formula  system  theory  remark  result
α-cristobalite SiO2(101) with 4.9 single silanols per nm²  band of the Si-O stretch of OH bonded to Hf and Si (mixed with the motion of the slab's own bonds; one mode per cell) at the reacting site after the step Hf-O-H* + SiH3(NiPr2) → Hf-O-SiH3* + HNiPr2 (earlier: HfCl4 binds at O-H and loses Cl as HCl, then H2O replaces the grafted group's Cl with OH, releasing HCl (three times)), 1.6 nm² cell  DFT-PBEsol  the product may have lower forms  avg. bond length (stretching bonds) 1.679 Å
β-Si₃N₄(0001) with NH₂ and NH coverages of 6.0 and 6.0 nm⁻²  band of the N-C stretch of CH3 bonded to N (mixed with the C-C stretch of CH3 bonded to C; the 2nd highest in wavenumber of 3 such; one mode per cell) at the reacting site after the step N-H* + Hf(NEtMe)4 → N-Hf(NEtMe)3* + HNEtMe, 1.5 nm² cell  r2SCAN+rVV10  the product may have lower forms  avg. bond length (stretching bonds) 1.451 Å; longitudinal interatomic force constant (Cartesian IFC) of the bond 19.5 eV/Å²; portion of the band attributable to the stated motion 34 %
bare Si(001)-2×1  band of the Si-H stretch of SiH2 bonded to Cl and Si (2 modes per cell) at the reacting site after the step SiH3Cl(g) → SiH2Cl* + H* (at the two atoms of one dimer (bare Si and bare Si)), 2.4 nm² cell  DFT-PBEsol  the product may have lower forms  avg. bond length (stretching bonds) 1.498 Å
hydrogen-terminated germanium (100)-(2×1) with one hydrogen atom at each end of every dimer  band of the Ge-H stretch of GeH bonded to three Ge (3 modes per cell) at the reacting site after the step Ge-H* + Hf(NMe2)4 → Ge-Hf(NMe2)3* + HNMe2, 1.3 nm² cell  DFT-PBEsol  the product may have lower forms  avg. bond length (stretching bonds) 1.555 Å
4H-SiC(0001), with one H on each top Si atom  band of the symmetric Si-C stretch of CH3 bonded to Si (one mode per cell) at the reacting site after the step Si-H* + SiMe3(NMe2) → Si-SiMe3* + HNMe2, 1.0 nm² cell  rev-vdW-DF2  the product may have lower forms  avg. bond length (stretching bonds) 1.894 Å
hydroxylated m-HfO₂(1̄11) (2.3 terminal OH and 2.3 μ-OH per nm²)  band of the Hf-O stretch of OH bonded to two Hf (mixed with the skeletal bend at Hf bonded to three Cl and three O; one mode per cell) at the reacting site before the step O-HfCl3* + H2O → O-HfCl2(OH)* + HCl (earlier: HfCl4 binds at O-H and loses Cl as HCl), 1.3 nm² cell  rev-vdW-DF2  -  avg. bond length (stretching bonds) 2.159 Å